BiAlS3 in P21/m by PBEsol => density 4.794 g/cm3, nearest-neighbor distance averaged over all atoms 2.483 Å, lattice parameter a 6.014 Å, b-axis lattice constant 3.646 Å, c 10.63 Å, lattice parameter β (conventional cell) 99.18 deg
zinc-blende aluminium antimonide by PBE => density 4.098 g/cm3, nearest-neighbor distance averaged over all atoms 2.695 Å, lattice parameter a 6.224 Å, ⟨d⟩ from the Al site to its 4 NNs 2.695 Å; vs expt.: density = 4.28 g/cm³, a = 6.136 Å (zincblende, 298 K)
SiIn in I-4m2 by PBEsol => density 5.754 g/cm3, nearest-neighbor distance averaged over all atoms 2.754 Å, lattice parameter a 5.310 Å, c 2.925 Å, ⟨d⟩ from the In site to its 6 NNs 2.811 Å
In2ZrN2S2 in P-6m2 by PBE => density 5.382 g/cm3, nearest-neighbor distance averaged over all atoms 2.427 Å, lattice parameter a 3.586 Å, c 11.44 Å, ⟨d⟩ from the In site to its 6 NNs 2.577 Å
AlNbC2 in P-6m2 by PBEsol => density 4.908 g/cm3, nearest-neighbor distance averaged over all atoms 2.063 Å, lattice parameter a 3.574 Å, c 4.402 Å, ⟨d⟩ from the Al site to its 5 NNs 2.118 Å
ScInAlN3 in P3m1 by PBEsol => density 5.912 g/cm3, nearest-neighbor distance averaged over all atoms 2.171 Å, lattice parameter a 3.122 Å, c 7.612 Å, ⟨d⟩ from the Al site to its 6 NNs 2.118 Å
ordered Ge0.8Sn0.2Se0.2Te0.8 in R3m by PBEsol => density 6.323 g/cm3, nearest-neighbor distance averaged over all atoms 2.844 Å, lattice parameter a 4.171 Å, c 52.23 Å, ⟨d⟩ from the Ge site to its 6 NNs 2.959 Å
InBN2 in P3m1 by PBE => density 5.941 g/cm3, nearest-neighbor distance averaged over all atoms 1.714 Å, lattice parameter a 3.082 Å, c 5.222 Å, ⟨d⟩ from the In site to its 4 NNs 2.097 Å
Pb2MgFeO4 in Pmmm by PBEsol => density 8.259 g/cm3, nearest-neighbor distance averaged over all atoms 2.086 Å, lattice parameter a 3.648 Å, b-axis lattice constant 3.942 Å, c 7.809 Å, ⟨d⟩ from the Mg site to its 4 NNs 2.012 Å
In2NSb in P3m1 by r2SCAN => density 6.327 g/cm3, nearest-neighbor distance averaged over all atoms 2.325 Å, lattice parameter a 3.393 Å, c 9.618 Å, ⟨d⟩ from the N site to its 4 NNs 2.142 Å
K2TaNbO6 in P4/mmm by PBEsol => density 5.872 g/cm3, nearest-neighbor distance averaged over all atoms 2.158 Å, lattice parameter a 5.638 Å, c 3.986 Å, ⟨d⟩ from the K site to its 4 NNs 2.819 Å
HfGeSiS6 in P2 by PBE => density 2.664 g/cm3, nearest-neighbor distance averaged over all atoms 2.198 Å, lattice parameter a 6.536 Å, b-axis lattice constant 7.481 Å, c 6.777 Å, lattice parameter β (conventional cell) 117.5 deg
Sr2HgGa2O6 in R-3m by PBEsol => density 5.651 g/cm3, nearest-neighbor distance averaged over all atoms 1.953 Å, lattice parameter a 5.856 Å, c 18.15 Å, ⟨d⟩ from the Sr site to its 3 NNs 2.476 Å
germanium carbide (GeC) in Pnnm by PBEsol => density 5.750 g/cm3, nearest-neighbor distance averaged over all atoms 1.771 Å, lattice parameter a 5.335 Å, b-axis lattice constant 5.688 Å, c 3.222 Å, ⟨d⟩ from the Ge site to its 3 NNs 2.012 Å
ullmannite (nickel antimonide sulfide), biaxially strained by +2.4% in the (001) plane by PBEsol => density 6.792 g/cm3, nearest-neighbor distance averaged over all atoms 2.392 Å, minimum first-shell coordination distance d_min of S 2.320 Å, largest S–ligand distance in the first coordination shell 2.567 Å, strain perpendicular to the (001) plane -1.454 %; vs expt.: unstrained NiSbS (ullmannite, P213): density = 6.65 g/cm³ (specific gravity of mineral)
Cr5PtNi4 in P4/mmm by PBEsol => density 10.15 g/cm3, nearest-neighbor distance averaged over all atoms 2.488 Å, lattice parameter a 2.488 Å, c 18.23 Å, ⟨d⟩ from the Cr site to its 12 NNs 2.519 Å